DFT results

ordered BeSiP0.5Sb0.5As in P1, No. 1 by SOGGA11 (remark: doubtful: it includes the strain energy of another functional's geometry) → ΔH_f -0.16 eV per atom
BaAg in Pnma by LDA (remark: doubtful: it includes the strain energy of another functional's geometry) → ΔH_f -0.21 eV per atom
ordered Al0.75In1.25O3 in Imm2, No. 44 by r²SCAN → ΔH_f -2.16 eV per atom
ordered Cd0.2Zn0.8S0.2Se0.8 in I-4m2, No. 119 by GGA-PBEsol → ΔH_f -0.66 eV per atom
Ga7P3As4 in R3m, No. 160 by AM05 (remark: doubtful: it includes the strain energy of another functional's geometry) → ΔH_f -0.35 eV per atom
Hf3Ir3GaGe2 in P-62m by PET-OMAD-S (machine-learned potential) → ΔH_f -0.86 eV per atom
HfZrVSe6 in R3 by r2SCAN+D3(BJ) → ΔH_f -1.27 eV per atom
Ni2Y2Se in R-3m, No. 166 by r2SCAN+rVV10 (remark: doubtful: it includes the strain energy of another functional's geometry) → ΔH_f -1.08 eV per atom
IrFe8 in I4/mmm, No. 139 by GGA-PBEsol → ΔH_f 0.00 eV per atom
Zn2Sn2P2BiSb in P1, No. 1 by GGA-PBEsol → ΔH_f -0.04 eV per atom
GaInTe5 in Cmc21, No. 36 by r²SCAN (remark: doubtful: it includes the strain energy of another functional's geometry) → ΔH_f -0.30 eV per atom
CuPt5 in P4/mmm, No. 123 by PET-OMat-S (machine-learned potential) → ΔH_f -0.05 eV per atom
GaGe2Sb in I-42d, No. 122 by GGA-PBEsol → ΔH_f 0.03 eV per atom
ordered Sn0.5Ge0.5S0.5Se1.5 in P3m1, No. 156 by PET-OMat-S+D3(BJ) (machine-learned potential) → ΔH_f -0.28 eV per atom
ordered Pd2In0.5Ga2.5 in Cm, No. 8 by SevenNet-l3i5 (machine-learned potential) → ΔH_f -0.52 eV per atom
HgZn2Au2Y2 in C2/m, No. 12 by GGA-PBEsol → ΔH_f -0.62 eV per atom